cubic CoSi₂ in Fm3̄m, vacancy-assisted Os migration, substitutional on the Co site, paired with V_Co / PBEsol on r2SCAN geometries (remark: not checked against measurements; an upper bound; activation energies built on it missed their lab check) / Em (3D): 2.22 eV / highest saddle-point energy for solute jumps, relative to the most stable solute–vacancy pair: 1.64 eV
hexagonal Pd₂Si in P6̄2m, interstitial Ni diffusion / r2SCAN meta-GGA (remark: not checked against measurements; the whole cell distorts, so it may depend on the cell's size) / in-plane migration barrier, (001) plane: 1.75 eV / Em (3D): 2.81 eV / formation energy of the highest transition state for Ni migration, referenced to bulk Ni: 2.20 eV
TiSi in Pnma, Cr migration by the interstitial mechanism, axes b < c < a / PBEsol on r2SCAN geometries (remark: not checked against measurements) / diffusion barrier along [010]: 0.78 eV / Em (3D): 1.20 eV / formation energy of the highest transition state for Cr migration, referenced to bulk Cr: 4.69 eV
orthorhombic MoN in Pnma, vacancy-assisted Cr migration, Mo-site substitution plus Mo vacancy, b < c < a cell convention / PBEsol on r2SCAN geometries (remark: not checked against measurements; the perfect host can distort, which makes this less sure; activation energies built on it missed their lab check) / diffusion barrier along [010]: 2.54 eV / upper-bound migration barrier for diffusion in the (100) plane: 2.88 eV / upper limit on the migration energy for diffusion in all three dimensions: 3.32 eV / highest saddle-point energy for solute jumps, relative to the most stable solute–vacancy pair: 2.05 eV
NbB2 in P6/mmm, In migration by the vacancy mechanism, on Nb's site, paired with a vacancy of Nb / optB86b-vdW on r2SCAN geometries (remark: not checked against measurements; activation energies built on it missed their lab check) / in-plane migration barrier, (001) plane: 5.53 eV / upper limit on the migration energy for diffusion in all three dimensions: 8.17 eV / highest saddle-point energy for solute jumps, relative to the most stable solute–vacancy pair: 0.84 eV
hexagonal Zr in P6₃/mmc, vacancy-assisted Na migration, substitutional on the Zr site, paired with V_Zr / r2SCAN meta-GGA (remark: not checked against measurements) / in-plane migration barrier, (001) plane: 0.77 eV / upper limit on the migration energy for diffusion in all three dimensions: 0.86 eV / highest saddle-point energy for solute jumps, relative to the most stable solute–vacancy pair: 0.35 eV / solute–vacancy binding energy (positive = attractive): 0.21 eV
hexagonal Ti₅Si₃ in P6₃/mcm, interstitial Ge diffusion / r2SCAN meta-GGA (remark: not checked against measurements) / diffusion barrier along [001]: 2.50 eV / upper limit on the migration energy for diffusion in all three dimensions: 5.19 eV / formation energy of the highest transition state for Ge migration, referenced to bulk Ge: 2.40 eV / relative energy of the true interstitial configuration, referenced to the most stable configuration with the atom on a host site: 0.04 eV / activation energy for migration as a true interstitial, with no stop on a host atom's site: 2.46 eV
Ti3SiC2 in P63/mmc, Au migration by the vacancy mechanism, on Si's site, paired with a vacancy of Si / PBEsol on r2SCAN geometries (remark: not checked against measurements; activation energies built on it missed their lab check) / in-plane migration barrier, (001) plane: 0.66 eV / highest saddle-point energy for solute jumps, relative to the most stable solute–vacancy pair: 0.26 eV
diffusion of the pair of substitutional S and a vacancy on Si sites in bulk MnP-type NiSi / DFT (PBEsol) (remark: not checked against measurements) / barrier to migration: 1.56 eV
diffusion of the interstitial C along the coherent interface of C54 TiSi2(001) with O-terminated α-quartz SiO2(0001), 1:1 commensurate surface cells, twist angle 0.1°, in-plane strains of -2.9% and -3.4% in SiO₂, axes chosen so that a < b < c / DFT (PBEsol) (remark: the same calculation in r2SCAN missed its lab check; an idealized interface) / migration energy barrier in the [110] direction: 2.09 eV / in-plane diffusion barrier normal to [110]: 2.09 eV / migration barrier along the easiest direction, referenced to bulk: 1.14 eV / migration barrier in the easiest direction minus the bulk's, plus the segregation energy: -0.58 eV
diffusion of the pair of substitutional O and a vacancy on N sites along the (0001) twin boundary in WC-type TaN / RPBE (remark: not checked against measurements) / migration energy barrier in the [112̄0] direction: 3.33 eV / migration energy barrier in the [1̄100] direction: 3.33 eV / migration barrier along the easiest direction, referenced to bulk: -0.19 eV / migration barrier in the easiest direction minus the bulk's, plus the segregation energy: -1.98 eV
hexagonal Ti₂AlC in P6₃/mmc, vacancy-assisted Sc migration, substitutional on the Al site, paired with V_Al / optB86b-vdW on r2SCAN geometries (remark: not checked against measurements; a structure wasn't relaxed in its final electronic state; activation energies built on it missed their lab check) / in-plane migration barrier, (001) plane: 0.96 eV / highest saddle-point energy for solute jumps, relative to the most stable solute–vacancy pair: 0.68 eV
Mo2N in I41/amd, Ge migration by the interstitial mechanism / RPBE on r2SCAN geometries (remark: not checked against measurements; the host's order may not be its lowest; the perfect host can distort, which makes this less sure; a lower, disordered structure isn't counted) / in-plane migration barrier, (001) plane: 1.93 eV / Em (3D): 2.36 eV / formation energy of the highest transition state for Ge migration, referenced to bulk Ge: 5.70 eV
orthorhombic RhSi in Pnma, vacancy-assisted Ag migration, substitutional on the Si site, paired with a Si vacancy, b < a < c setting / RPBE on r2SCAN geometries (remark: not checked against measurements; activation energies built on it missed their lab check) / diffusion barrier along [010]: 0.86 eV / upper limit on the migration energy for diffusion in all three dimensions: 1.90 eV / highest saddle-point energy for solute jumps, relative to the most stable solute–vacancy pair: 0.20 eV
diffusion of the Co vacancy along the coincidence interface of B20 CoSi(001) with two sheets of graphene, near-coincidence match of 4:15 surface cells, in-plane rotation 15°, misfit accommodated by straining graphene 0.8% and -3% / rev-vdW-DF2 (remark: the same calculation in r2SCAN missed its lab check; an idealized interface; not relaxed in its magnetic state; the interface was relaxed in a higher electronic state) / migration energy barrier in the [100] direction: 1.76 eV
diffusion of the pair of substitutional Ti and a vacancy on Al sites in bulk Al3Sc / r2SCAN meta-GGA (remark: this method missed its lab check; not relaxed in its magnetic state) / barrier to migration: 1.16 eV